Experiment gives Cu (Fm-3m) a shear modulus of 48 GPa (polycrystal, 293 K). Experiment gives Cu (fcc, Fm-3m) a Young's modulus of 124 GPa. When hcp Cu (P63/mmc) is calculated with GGA-PBEsol, the DOS near E$_{F}$ (about ±0.2 eV) is 0.326 states/eV per atom, the mean Fermi velocity ⟨v$_{F}$⟩ is 9.597 10⁵ m/s, the Voigt–Reuss–Hill shear modulus is 56.73 GPa, the VRH Young's modulus is 152.6 GPa, the single-crystal elastic constant C11 is 244.8 GPa and the single-crystal elastic constant C12 is 142.4 GPa.
When Co$_{2}$PtSi$_{6}$ (P$\bar{3}$m1, #164) is calculated with GGA-PBEsol, the DOS near E$_{F}$ (about ±0.2 eV) is 0.254 states/eV per atom.
We ran GGA-PBEsol on PtPb4 (Ccce) and found that its DOS near E$_{F}$ (about ±0.2 eV) is 0.394 states/eV per atom.
When Ge$_{2}$SbGaTe$_{5}$ (P3m1, #156) (+2.4% uniaxial strain along [0001], other dimensions held) is calculated with r²SCAN, the DOS near E$_{F}$ (about ±0.2 eV) is 0.283 states/eV per atom.